First-principles data

Crystal & Case & Functional & Remark & log10 of the fraction of impinging molecules that react at 250 °C \\
\hline
clean Ru(0001) surface & reaction SiH(NMe2)3 → Si(NMe2)3* + H* (SiH(NMe2)3 = tris(dimethylamino)silane), supercell area 1.01 nm², p_gas = 10 Pa & transition-state theory on rev-vdW-DF2//r2SCAN+rVV10 & this method missed its lab check on sticking probabilities; an upper limit; no saddle was found & 0.0 \\